C12H13N3O3 [P-1] by r2SCAN+rVV10 -> electrons per atom (filled shells, N 2p) 3.2, band centre from the valence band top (filled shells, N 2p) -6.12 eV
Ti2GaSi [P21/m] by r²SCAN -> electrons per atom (filled shells, Ti 3d) 3.0, band centre from the Fermi level (filled shells, Ti 3d) -1.59 eV, electrons per atom (filled shells, Ga 4s) 1.1, band centre from the Fermi level (filled shells, Ga 4s) -6.96 eV, electrons per atom (filled shells, Ga 4p) 2.5, band centre from the Fermi level (filled shells, Ga 4p) -3.15 eV
BaAu3Sb [Cmcm] by r2SCAN+rVV10 -> electrons per atom (filled shells, Sb 5p) 4.0, band centre from the Fermi level (filled shells, Sb 5p) -3.08 eV
FeRh4CuAl2 [P4/mmm] by r²SCAN -> electrons per atom (filled shells, Al 3p) 2.2, band centre from the Fermi level (filled shells, Al 3p) -3.81 eV